Relaxed structures from a DFT study of SiO2 (P41212); α-cristobalite structure, in shear on (011) along [100]

They can include metastable forms, forms that only their symmetry keeps from distorting, and reference structures, such as a clean host or a free molecule. Many lattices were held, and may come from another functional.

The crystal (8 O and 4 Si atoms), relaxed in RPBE with its shear strain held at 42.87% and its other strains free:
12
Lattice="4.6945 0 0 2.3247 2.4887 3.8851 0.7455 -6.4492 3.8851" pbc="T T T"
O 1.206 -0.77 1.114
Si 2.006 0.653 1.064
O 2.645 1.012 2.572
Si 4.928 -4.399 3.58
O 1.807 -4.786 4.017
O 4.98 -2.821 4.034
Si 2.905 0.472 4.125
O 4.192 -5.735 4.195
O 6.079 -0.063 4.345
O 3.796 -0.796 4.721
Si 5.334 -1.428 4.84
O 6.338 -1.879 6.072

The crystal (8 O and 4 Si atoms), relaxed in RPBE with its shear strain held at 42% and its other strains free:
12
Lattice="4.7021 0 0 2.2721 2.5096 3.901 0.7409 -6.4302 3.901" pbc="T T T"
O 1.201 -0.769 1.109
Si 1.996 0.657 1.066
O 2.626 1.021 2.575
Si 4.919 -4.377 3.606
O 1.791 -4.76 4.04
O 4.954 -2.804 4.071
Si 2.865 0.488 4.133
O 4.178 -5.713 4.214
O 6.044 -0.05 4.339
O 3.759 -0.773 4.739
Si 5.295 -1.401 4.863
O 6.292 -1.829 6.106
